Computed values

formula	space group	system	functional	remark	result
Ba2SrTi3O9	P4/mmm, #123	uniaxial [001] strain of +1%, laterally clamped	MACE-MPA-0 (machine-learned potential)	-	energy relative to the unstrained structure 1.134 meV per atom; axial stress under uniaxial loading (tensile positive) 2.782 GPa
CuPt-ordered In2AsSb	R3m	-0.75% biaxial strain in the (10-10) plane	CHGNet 0.3.0 (machine-learned potential)	-	energy relative to the unstrained structure 0.080 meV per atom; average in-plane stress (tensile positive) -0.029 GPa
InGa2AlO6	R3	+1.5% uniaxial strain along [0001]	MACE-MPA-0 (machine-learned potential)	-	energy relative to the unstrained structure 1.725 meV per atom; axial stress under uniaxial loading (tensile positive) 3.595 GPa
Pb3Si5	Amm2, #38	applied [001]–[010] shear of +3.6%	PET-OMAD-S (machine-learned potential)	-	energy relative to the unstrained structure 2.282 meV per atom; shear stress 0.786 GPa
ZrNb5CN5	P4mm	+0.8% uniaxial strain along [001]	MACE-MPA-0 (machine-learned potential)	-	energy relative to the unstrained structure 0.727 meV per atom; axial stress under uniaxial loading (tensile positive) 2.496 GPa
ZnHgS2	P-4m2	-0.75% uniaxial strain along [100]	DFT-PBEsol	-	energy relative to the unstrained structure 0.290 meV per atom; axial stress under uniaxial loading (tensile positive) -0.466 GPa
ScIn3O6	P-3m1, #164	uniaxial [11-20] strain of +1.6%, laterally clamped	DFT-PBE	-	energy relative to the unstrained structure 2.147 meV per atom; axial stress under uniaxial loading (tensile positive) 3.473 GPa
In2Ga2P3As	Pmm2	-1% uniaxial strain along [100]	PET-OMAD-S (machine-learned potential)	-	energy relative to the unstrained structure 0.669 meV per atom; axial stress under uniaxial loading (tensile positive) -0.923 GPa
NaSbF6	Fm-3m	+0.8% uniaxial strain along [110]	DFT-PBEsol	-	energy relative to the unstrained structure 0.027 meV per atom; axial stress under uniaxial loading (tensile positive) 0.103 GPa
ordered NiSi0.25Ge0.75	Pm, #6	+3% (010) biaxial strain, out-of-plane dimension fixed	DFT-PBE	doubtful	energy relative to the unstrained structure 20.91 meV per atom
InAlPAs	R3m	+4.5% shear strain between [1-100] and [0001]	GFN1-xTB (tight binding)	-	energy relative to the unstrained structure 2.226 meV per atom; shear stress 0.735 GPa
ZrNbN2	P4/mmm, #123	(110) in-plane biaxial strain of -2.4%	SevenNet-l3i5 (machine-learned potential)	-	energy relative to the unstrained structure 24.83 meV per atom; average in-plane stress (tensile positive) -15.14 GPa
SiC7	P-43m, #215	(001) in-plane biaxial strain of +1.6%	MEAM (force field)	-	energy relative to the unstrained structure 4.453 meV per atom; average in-plane stress (tensile positive) 7.289 GPa
Ir2Se3	Pbcn, #60	(001) in-plane biaxial strain of -1.5%	SevenNet-0 (machine-learned potential)	-	energy relative to the unstrained structure 4.142 meV per atom; average in-plane stress (tensile positive) -2.391 GPa
ferroelectric LiTaO3	-	ε_[11-20] = +0.5%, uniaxial	DFT-PBEsol	-	energy relative to the unstrained structure 0.098 meV per atom; axial stress under uniaxial loading (tensile positive) 1.014 GPa
CoCuSbP	P3m1, #156	(11-20) in-plane biaxial strain of +2%	SevenNet-0 (machine-learned potential)	-	energy relative to the unstrained structure 4.574 meV per atom; average in-plane stress (tensile positive) 2.169 GPa
Ta2O5	Pmmn, #59	(001) in-plane biaxial strain of +2.25%	DFT-r2SCAN	doubtful: it includes the strain energy of another functional's geometry	energy relative to the unstrained structure 17.20 meV per atom
ordered Zr0.75Ti0.25PtSi	Pm, #6	(001) in-plane biaxial strain of +1%	DFT-r2SCAN	-	energy relative to the unstrained structure 3.337 meV per atom; average in-plane stress (tensile positive) 3.358 GPa
NaNO2	Imm2, #44	-3.6% (100) biaxial strain, out-of-plane dimension fixed	PBE+D4	-	energy relative to the unstrained structure 9.653 meV per atom; average in-plane stress (tensile positive) -3.488 GPa
ZnBi	Pbca, #61	+4.5% (001) biaxial strain, out-of-plane dimension fixed	PET-MAD-S 1.6 (machine-learned potential)	-	energy relative to the unstrained structure 30.08 meV per atom; average in-plane stress (tensile positive) 3.576 GPa
m-HfO2	-	(001) in-plane biaxial strain of -0.75%	DFT-PBE	doubtful	energy relative to the unstrained structure 1.783 meV per atom
LiAg3O2	Ibam, #72	+2.25% (001) biaxial strain, out-of-plane dimension fixed	DFT-PBEsol	-	energy relative to the unstrained structure 6.403 meV per atom; average in-plane stress (tensile positive) 3.499 GPa
Ti2N2O	Cmc21, #36	(010) in-plane biaxial strain of +1.5%	SevenNet-l3i5 (machine-learned potential)	-	energy relative to the unstrained structure 3.170 meV per atom; average in-plane stress (tensile positive) 2.135 GPa
Sc3Ga5BAl3N12	P31m	-1% biaxial strain in the (10-10) plane	DFT-r2SCAN	-	energy relative to the unstrained structure 2.548 meV per atom; average in-plane stress (tensile positive) -3.603 GPa
Mo2SSe2Te	Pm	-2% uniaxial strain along [010]	rev-vdW-DF2	-	energy relative to the unstrained structure 4.586 meV per atom; axial stress under uniaxial loading (tensile positive) -3.471 GPa
ordered Hg0.25Zn0.75S0.5Se0.5	Cm, #8	ε_[100] = -0.75%, uniaxial	Stillinger-Weber (force field)	-	energy relative to the unstrained structure 0.328 meV per atom; axial stress under uniaxial loading (tensile positive) -0.625 GPa
zinc-blende BP	-	ε_[111] = -1.5%, uniaxial	DFT-PBEsol	-	energy relative to the unstrained structure 3.414 meV per atom; axial stress under uniaxial loading (tensile positive) -6.308 GPa
NiO	R-3m, #166	(11-20) in-plane biaxial strain of -2.4%	rigid-ion Morse (force field)	-	energy relative to the unstrained structure 13.49 meV per atom; average in-plane stress (tensile positive) -10.14 GPa
PtS	P42/mmc, #131	(100) in-plane biaxial strain of -3%	rev-vdW-DF2	-	energy relative to the unstrained structure 33.91 meV per atom; average in-plane stress (tensile positive) -10.04 GPa
W2TiGeSi5	I4mm, #107	(001) in-plane biaxial strain of +3%	PET-MAD-S 1.6 (machine-learned potential)	-	energy relative to the unstrained structure 27.75 meV per atom; average in-plane stress (tensile positive) 10.23 GPa
BaNiF4	Cmc21, #36	ε_[100] = -1.5%, uniaxial	PET-OMat-S (machine-learned potential)	-	energy relative to the unstrained structure 0.930 meV per atom; axial stress under uniaxial loading (tensile positive) -1.335 GPa
ordered NiGe0.25Si0.75	Pm, #6	applied [001]–[100] shear of +1.2%	PET-OMat-S (machine-learned potential)	-	energy relative to the unstrained structure 0.675 meV per atom; shear stress 1.429 GPa